| Formula | Space group | Case | Functional | Remark | Result |
|---|---|---|---|---|---|
| Fe6C3N2 | R-3m | at 6 GPa | AM05 | - | electronic DOS in a window of about ±0.4 eV centered on the Fermi energy 0.820 states/eV per atom |
| AuNiPd4Sn4 | Pm | - | GGA-PBEsol | - | lowest zone-centre optic mode frequency (negative when imaginary) 39.72 cm^-1 |
| HfZr4N5 | I4/mmm | -2.4% biaxial strain in the (001) plane | r²SCAN | - | electronic DOS in a window of about ±0.2 eV centered on the Fermi energy 0.294 states/eV per atom; elastic strain energy 29.75 meV/atom; mean in-plane stress σ∥ (positive = tensile) -17.78 GPa |
| ordered Zn0.8Cd0.2S0.6Se0.4 | R3m | - | PET-MAD-S 1.6 (machine-learned potential) | - | E_form -0.64 eV per atom |
| AlN2Ti | P3m1 | - | r²SCAN-L | - | electronic DOS in a window of about ±0.4 eV centered on the Fermi energy 0.458 states/eV per atom |
| CoCuRbTe2 | I-4m2 | - | MACE-MPA-0 (machine-learned potential) | - | E_form -0.33 eV per atom |
| Nb16CuPt | Cmmm | - | PET-OMat-S (machine-learned potential) | - | mean atomic volume 17.9 Å³/atom |
| GaNbF8 | Amm2 | on the lattice of InNbF8 | evGW0@r²SCAN | - | computed electronic band gap 8.39 eV |
| O4TaV | P2/c | - | r²SCAN | - | bulk modulus B 221 GPa |
| BaFeRhO6 | P312 | at 1.5 GPa | r²SCAN | - | total magnetic moment per atom 0.56 μB/atom |
| Al5FeY3 | P-62m | - | GGA-PBEsol | not the ground state | mean atomic volume 19.7 Å³/atom |
| NbNi2Al8 | Immm | +1.5% biaxial strain in the (100) plane | r²SCAN | - | first-shell Ni bond distance (max.) 2.752 angstrom; out-of-plane strain ε⊥ for the (100) orientation -1.191 % |
| pyrite-type MnTe2 | Pa-3 | - | DFT-LDA | doubtful: it includes the strain energy of another functional's geometry | relative total energy (R-3m phase taken as zero) 238.1 meV/atom |
| Fe3Ir2Ni6Pd | Pmm2 | -2.4% biaxial strain in the (001) plane | GGA-PBEsol | - | mean atomic volume 11.4 Å³/atom |
| Y2Li2In | P4/mbm | - | PET-OMat-S (machine-learned potential) | without LO-TO splitting | highest Γ-point phonon frequency 423 cm^-1 |
| C16H14IN3S2 | P1 | at 3 GPa | rVV10 | - | conduction-band effective mass 2.89 m_0 |